With DD-r2SCAN, we obtain for Si on B's site in BN (space group F-43m) (net spin 0 μB at charge +1 and 1 μB at charge 0) (remark: one charge is never the lowest (negative U); such values missed their lab check) a vertical photoionization energy (electron release from charge 0) of 1.26 eV and a vertical emission energy if radiative (hole capture at charge 0) of 5.42 eV.

Calculations on polar orthorhombic (Pca21) ZrO2 with Ga on 6.25% of the cation sites and compensating vacancies on 1.56% of the O sites ((001) film at -2% biaxial strain, one quasi-random Zr30Ga2O63 cell, uniform polarization reversal through the tetragonal structure) with r2SCAN+rVV10 yield a mean travel of the anions relative to the cations of 0.519 Å and an effective charge of an anion over its travel of -2.05 e.

With harmonic transition-state theory on rev-vdW-DF2, we obtain for the reaction SiH3Cl* → SiH2Cl* + H* on Si-terminated C54-TiSi2(111) precovered with 3.9 (Cp) per nm² (1.82 nm² cell) (remark: this method missed its lab check on clean surfaces' barriers; the layer has a lower arrangement that the search missed; the barrier may be too high, as the path starts above the reactants' lowest state; the path may rise further; only an estimate, as no saddle converged) a log10 of the forward rate constant in s⁻¹ (200 °C) of -0.1, a log10 of the forward rate constant in s⁻¹ (300 °C) of 1.8, a log10 of the forward rate constant in s⁻¹ (400 °C) of 3.2 and a log10 of the reaction probability per collision from the gas (300 °C, if the layer doesn't block it) of -10.5.

With HSE06, we obtain for C on P's site next to C on P's site in zinc-blende InP (space group F-43m) (charge +1, spin 1/2, about Cs symmetry, nucleus: P with 4 In at 2.55 to 2.57 Å, 2.55 Å from the atom with the most spin, mean of 2 alike) (remark: this charge is never the stable one) a net spin on the atom (in its Voronoi cell) of 0.043 electrons, a net s spin on the atom (in its PAW sphere) of 0.004 electrons, a net p spin on the atom (in its PAW sphere) of 0.020 electrons and a net d spin on the atom (in its PAW sphere) of 0.001 electrons.

Calculations on a lone Ni ad-atom on V(110) with transition-state theory on r2SCAN+rVV10 with PBEsol's prefactor (remark: this method missed its lab check on barriers; the slab's magnetism may be an artefact) yield a rate per path of hopping in the easiest direction (25 °C) of 7.6e+06 s⁻¹, a rate per path of hopping in the easiest direction (100 °C) of 9.5e+07 s⁻¹, a rate per path of hopping in the easiest direction (250 °C) of 1.7e+09 s⁻¹ and a rate per path of hopping in the easiest direction (400 °C) of 8.2e+09 s⁻¹.

With HSE06, we obtain for interstitial H in ZrSiO4 (space group I41/amd) (charge 0, spin 1/2, about C1 symmetry, nucleus: O with 1 H at 0.99 Å, 1 Si at 1.69 Å and 2 Zr at 2.32 to 2.46 Å, 2.32 Å from the atom with the most spin) (remark: this charge is never the stable one) a net p spin on the atom (in its PAW sphere) of -0.001 electrons.

With r2SCAN+rVV10, we obtain for Si/Sn co-doped orthorhombic Pbcn HfO2 with 3.12% Si and 3.12% Sn on the cation sites (stress-free, one quasi-random Hf30SiSnO64 cell) a mean Bader charge of Si of 3.31 e, a mean Bader charge of Hf of 2.74 e, a mean Bader charge of Sn of 2.62 e and a mean Bader charge of O of -1.38 e.

With r2SCAN+rVV10, we obtain for the etch step (*Si)(*SiH)2SiF + HF(g) + HF(g) → (*SiH)2SiF2 + *SiH + HF(g) (HF breaking the Si-Si back bond, with a second HF as the proton's relay) on Si(110), with one H on each top Si atom (1.25 nm² cell) (remark: the relay never takes the proton) a zero-point correction to the activation barrier (from the adsorbed state) of -0.10 eV and a zero-point correction to the transition-state energy (relative to the separated reactants) of 0.04 eV.

With HSE06, we obtain for Zn_Hf near the a-HfO2/a-InGa3Zn2O8 interface (1.7 Å into the amorphous HfO2 from interface 1, at a site bonded to 6 O) (remark: one site in one model) a net spin moment (charge state -2) of 0.00 μB, a length of the Zn atom's shortest bond, to O (charge state -2) of 1.994 Å and an intrinsic atomic orbital (IAO) charge of the Zn atom (charge state -2) of 1.52 e.

Calculations on magnesium replacing hafnium paired with carbon replacing oxygen in monoclinic HfO2 (space group P21/c, no. 14) (charge +1, spin 1/2, on the O site with 3 Hf at a mean 2.08 Å, about C1 symmetry, nucleus: O with 3 Hf at 2.08 to 2.23 Å and 1 Mg at 2.10 Å, 3.12 Å from the atom with the most spin) with HSE06 yield a principal ¹⁷O hyperfine value (smallest in size) of -10.4 MHz, a principal ¹⁷O hyperfine value (middle in size) of -10.5 MHz, a principal ¹⁷O hyperfine value (largest in size) of -20.3 MHz and a core-polarization part of the isotropic ¹⁷O hyperfine coupling of 2.39 MHz.

Calculations on the elementary step CH3NH* → CH2NH* + H* on D0₂₃-type ZrAl3(110) with Al termination with optB88-vdW//rev-vdW-DF2 (remark: the same calculation in rev-vdW-DF2 missed its lab check) yield an activation barrier from the adsorbed reactant of 2.10 eV.

With r2SCAN-D4//ωB97X-D3(BJ), we obtain for gaseous Sc(NMe2)3 (name: tris(dimethylamido)scandium) (remark: not checked against measurements) a vertical ionization energy of 6.68 eV, an adiabatic ionization energy of 6.74 eV, an adiabatic electron affinity of 0.42 eV and an anion vertical detachment energy of 0.56 eV.

With LAK with a full core hole on r2SCAN geometries, we obtain for an O atom (neighbours Zn at 1.91 Å (which has 4 O), Zn at 1.95 Å (4 O), Zn at 2.00 Å (4 O), Ga at 2.08 Å (5 O)) in a-GaZnO (Ga:Zn = 1:5) (defect-free, quenched sample 1, 1 eV broadening, energy scale calibrated to ZnO's measured peak) (remark: such values missed their lab check; a learned potential made the glass) an onset of the O K-edge absorption (where the cross-section reaches 0.25 Mb) of 532.21 eV, a centroid of the O K-edge absorption (over 528 to 548 eV) of 538.60 eV, a peak energy of the O K-edge absorption (1st of 2 peaks) of 534.6 eV and a peak energy of the O K-edge absorption (2nd of 2 peaks) of 537.8 eV.

With PBEsol ΔSCF on r2SCAN+rVV10 geometries, we obtain for a C atom (bonded to O and Mo; one of 4 alike) of intact adsorbed Mo(CO)6 on La2O3(0001) (hexagonal phase, clean surface) (coverage 0.83 per nm²) (remark: not checked against measurements; a bond of the surface opens; a little less sure, as it converged slowly) a core-level C 1s binding-energy shift (relative to C bonded to O and Mo in gaseous hexacarbonylmolybdenum) of -2.34 eV.

Calculations on antimony diffusion by exchange with a vacancy in CTa2 (space group P-3m1, no. 164) (on Ta's site, paired with a vacancy of Ta) with PBEsol on r2SCAN geometries (remark: not checked against measurements) yield a solute-vacancy binding energy (positive if they attract) of 1.88 eV.

With DD-PBE0 on HSE06 geometries, we obtain for Ge on Ga's site next to Mg on Ga's site in β-Ga2O3 (space group C2/m) (charge +1, spin 1/2, on the Ga site with 4 O at a mean 1.84 Å and the Ga site with 6 O at a mean 2.00 Å, about C1 symmetry, nucleus: Ga with 4 O at 1.82 to 1.91 Å, 3.27 Å from the atom with the most spin) (remark: the sign means little, as η is near 1) a quadrupole coupling eQVzz/h of ⁶⁹Ga of 26.2 MHz.

Calculations on the reaction H(surface) + HBr(g) → Br(surface) + H2(g) on Ge(110), with one H on each top Ge atom, after replacing 2.2 H per nm² by Br (1.36 nm² cell) with r2SCAN+rVV10 (remark: this method missed its lab check on metals) yield a mean reaction energy (from zero up to this coverage) of -0.90 eV and a mean reaction energy (from 0.7 per nm² up to this coverage) of -0.90 eV.

Calculations on the ligand exchange Pt(acac)2 + SiCl4 → Pt(acac)Cl + SiCl3OC(CH3)(CHC(CH3)(O)) in the gas phase (acac: acetylacetonate) with ωB97X-D3(BJ) yield a Pt-Cl distance (new bond in the first product) of 2.22 Å, a Pt-Cl Mayer bond order (new bond in the first product) of 0.96, a Hirshfeld charge on the Pt in the first product of 0.23 e, a Si-O distance (new bond in the second product) of 1.72 Å, a Si-O Mayer bond order (new bond in the second product) of 1.65 and a Hirshfeld charge on the Si in the second product of 0.38 e.

With B3LYP-D4/C-PCM, we obtain for the intermediate species in Si–O bond rupture through attack of HF2⁻ on Si(OH)2F-OSi(OH)3 (a molecular model of SiO2) in aqueous medium (1 further explicit water, etchant at 1 mol/L, associative path; at this point: adduct) a Si-O distance (bond to the leaving group) of 1.665 Å.

Calculations on an O atom (bonded to 1 Ga and 3 Zn; 3.18 Å from the defect) at an O vacancy holding one H (charge -1; as H on metal; the missing O was bonded to 2 Ga and 2 Zn; nearest metals Ga at 1.1 Å, Ga at 1.7 Å, Zn at 2.3 Å, Zn at 2.4 Å and Zn at 3.5 Å) in a-GaZnO (Ga:Zn = 1:1) with r2SCAN (remark: such values missed their lab check; a learned potential made the glass; metals trap two of the electrons) yield a quadrupole coupling C_Q of ¹⁷O of -2.13 MHz and a field-gradient asymmetry η of 0.26.

With r2SCAN+rVV10, we obtain for polar orthorhombic (Pca21) Hf0.75Zr0.25O2 with Ca on 6.25% of the cation sites and compensating vacancies on 3.12% of the O sites (stress-free, one quasi-random Hf23Zr7Ca2O62 cell) a density of 8.973 g/cm³ and an effective polar phonon frequency of 304 cm-1.

With HSE06 on r2SCAN geometries, we obtain for an O atom (bonded to 2 In and 2 Zn; to 2 In and 1 Zn without the defect; 2.39 Å from the defect) at interstitial H (charge -1; as H on metal; nearest metals Zn at 1.7 Å, In at 1.9 Å, In at 2.8 Å, Zn at 2.8 Å and Zn at 2.9 Å) in amorphous In-Zn oxide (In:Zn = 1:5) (remark: such values missed their lab check; a learned potential made the glass; usually not the lowest form at this charge) a quadrupole coupling C_Q of ¹⁷O of -4.81 MHz.

With B3LYP-D4/C-PCM with 12 explicit outer waters, we obtain for the [Au(C3H4N2)2]⁺ cation in water (linear, singlet, ligand bound by 2 ring N, protonated at ring N ×2; ligand, in any protonation state: imidazole) a mean bond length from Au to the ligand's ring N of 2.028 Å, a number of hydrogen bonds donated to the outer waters of 2 and a number of hydrogen bonds accepted from the outer waters of 0.00.

Calculations on the reaction MoO(OH)I2* → MoOI2* + OH* on Mo(111) with optB88-vdW//rev-vdW-DF2 (remark: the same calculation in rev-vdW-DF2 missed its lab check) yield an activation barrier from the adsorbed reactant of 0.32 eV.